Within HSE06 with spin-orbit coupling where it matters, at 300 K, SnGa$_4$O$_8$ in C2/m is found to have a conduction-band DOS effective mass from HSE06 of 0.29 m_0.

Within HSE06 with spin-orbit coupling where it matters, at 300 K, TaSb$_3$O$_7$ in C222$_1$ is found to have a conduction-band DOS effective mass from HSE06 of 0.80 m_0.

Sn$_2$Ge$_2$O$_7$ in P$\bar{1}$ was studied in HSE06 with spin-orbit coupling where it matters, at 300 K, where its conduction-band DOS effective mass from HSE06 equals 1.67 m_0.

Within HSE06 with spin-orbit coupling where it matters, at 300 K, Ba3Lu2O6 in I4/mmm is found to have a conduction-band DOS effective mass from HSE06 of 2.08 m_0.

Within HSE06 with spin-orbit coupling where it matters, at 300 K, CaB$_2$C$_6$ in Fmm2 is found to have a conduction-band DOS effective mass from HSE06 of 0.55 m_0.

Within HSE06 with spin-orbit coupling where it matters, at 300 K, thortveitite-type In$_2$Si$_2$O$_7$ is found to have a conduction-band DOS effective mass from HSE06 of 0.38 m_0.

Within HSE06 with spin-orbit coupling where it matters, at 300 K, In$_5$Lu$_6$SbO$_{18}$ in Cm (carriers: both) is found to have a conduction-band DOS effective mass from HSE06 of 1.04 m_0 and a hole density-of-states effective mass (HSE06) of 6.22 m_0.

ThCaN$_2$ in R$\bar{3}$m was studied in HSE06 with spin-orbit coupling where it matters, at 300 K, where its conduction-band DOS effective mass from HSE06 equals 1.13 m_0.

CdCaO$_2$ in R$\bar{3}$m was studied in HSE06 with spin-orbit coupling where it matters, at 300 K, where its conduction-band DOS effective mass from HSE06 equals 0.31 m_0.

TaZn$_2$N$_3$ in Cmc2$_1$ was studied in HSE06 with spin-orbit coupling where it matters, at 300 K, where its conduction-band DOS effective mass from HSE06 equals 0.88 m_0.

SrBaO$_2$ in R$\bar{3}$m was studied in HSE06 with spin-orbit coupling where it matters, at 300 K, where its conduction-band DOS effective mass from HSE06 equals 1.20 m_0.

Within HSE06 with spin-orbit coupling where it matters, at 300 K, Sc$_2$ZnO$_4$ in Fd$\bar{3}$m is found to have a conduction-band DOS effective mass from HSE06 of 0.45 m_0.